| formula | space group | method | remark | result |
|---|---|---|---|---|
| TlAlVF6 | Imma | r2SCAN+U | - | V$_{zz}$ at the V nucleus -1.62 ×10²¹ V/m²; V quadrupolar asymmetry parameter η$_{Q}$ 0.88; V NQCC (absolute value) 2.03 MHz; highest V NQR frequency 0.399 MHz |
| GaS$_{2}$SeY$_{4}$ | P2/m, monoclinic | r²SCAN | - | imaginary part of the interband dielectric function at 3 eV 6.5; imaginary part of the interband dielectric function at 5 eV 5.8 |
| CuF$_{6}$Os | P-31c, trigonal | r²SCAN | - | spin-orbit-corrected cohesive energy E$_{coh}$ 3.99 eV per atom |
| Y3AuTe2 | Fddd | r2SCAN+rVV10 | - | ρλ along the worst axis 52.2 ×10⁻¹⁶ Ω m² |
| Pt$_{5}$Rh$_{4}$Ru | P4/mmm, tetragonal | r²SCAN | - | single-crystal elastic constant C11 443 GPa; single-crystal elastic constant C12 167 GPa; single-crystal elastic constant C13 200 GPa; single-crystal elastic constant C33 341 GPa; single-crystal elastic constant C44 147 GPa; single-crystal elastic constant C66 101 GPa |
| Ni$_{2}$PSi | P2$_{1}$/c, monoclinic | r²SCAN | - | R(450 nm) 44 %; R(550 nm) 47 %; R(633 nm) 49 %; R(650 nm) 49 % |
| Sb$_{4}$SeY$_{5}$ | Immm, orthorhombic | r2SCAN+rVV10 | - | number of electrons in occupied 4p states per Se atom 4.7; occupied Se 4p band center relative to the Fermi level -4.65 eV |
| Lu$_{2}$O$_{7}$Pd$_{2}$ | Fd-3m, cubic | r²SCAN | - | E$_{f}$ -2.13 eV per atom |
| AgNaNpSe$_{3}$ | Cmcm, orthorhombic | r2SCAN+rVV10 shifted to the HSE06 gap | - | calculated absorption edge offset above E$_{g}$ 0.25 eV; direct absorption edge (α = 10 μm⁻¹) 2.22 eV; direct optical absorption coefficient α at λ = 589 nm 3.0 per μm; ideal PCE at 0.5 μm absorber thickness (direct transitions only) 19.9 % |
| CMnPtSc$_{2}$ | P4/mmm, tetragonal | r²SCAN | metallic, and in good metals electrons carry most of the heat | bulk modulus divided by modulus of rigidity 1.62; v$_{l}$ 5.65 km/s; shear wave velocity 3.29 km/s; average acoustic velocity 3.65 km/s; characteristic Debye temperature Θ 436 K; κ$_{min}$ 1.1 W m⁻¹ K⁻¹ |
| Ag$_{3}$Hf$_{2}$In$_{2}$ | C2/m, monoclinic | r²SCAN | - | electronic DOS at the Fermi energy 0.54 per eV per atom |
| C$_{15}$H$_{20}$O$_{3}$ | P-1, triclinic | r2SCAN+rVV10 shifted to the HSE06 gap | - | direct absorption edge (α = 1 μm⁻¹) 5.29 eV; calculated absorption edge offset above E$_{g}$ 0.04 eV; direct absorption edge (α = 10 μm⁻¹) 5.31 eV; direct optical absorption coefficient α at λ = 589 nm 0.00 per μm; ideal PCE at 0.5 μm absorber thickness (direct transitions only) 0.0 % |
| As$_{4}$S$_{9}$Sr$_{3}$ | Pna2$_{1}$, orthorhombic | r²SCAN | - | electron effective mass along the c axis 0.62 mₑ; conduction-band effective mass along b 3.6 mₑ; electron effective mass along the a axis 5.8 mₑ |
| OSeTa | P2$_{1}$/c, monoclinic | r2SCAN+rVV10 | - | m$_{h}$* (2° from c*) 0.66 mₑ; hole effective mass along b 1.8 mₑ; hole effective mass m$_{h}$* at 2° from [100] 3.7 mₑ |
| Cr$_{2}$Li$_{2}$N$_{8}$OSr$_{6}$ | P-1, triclinic | HSE | - | calculated lowest direct bandgap 2.80 eV; calculated band gap in the presence of spin-orbit coupling 2.76 eV |
| Fe$_{3}$NbNi$_{2}$O$_{24}$P$_{6}$ | R3, rhombohedral | r2SCAN+U | - | number of electrons in occupied 3p states per P atom 1.0; phosphorus 3p band centre (filled states only, valence band top at zero) -5.20 eV; number of electrons in occupied 2p states per O atom 5.1; oxygen 2p band centre (filled states only, valence band top at zero) -3.01 eV |